Simulation summary

Within PBEsol, GaAlAsSb [R3m] (-1% biaxial strain in the (0001) plane) is found to have a volume of 25.5 Å³ per atom.